With r²SCAN, we obtain for the interface between YRh5 and ZnO (0001) an interfacial energy γ of -0.13 J/m^2.
With r²SCAN, we obtain for the interface between VB2 and AlGaN2 (10-10) an interfacial energy γ of 2.02 J/m^2.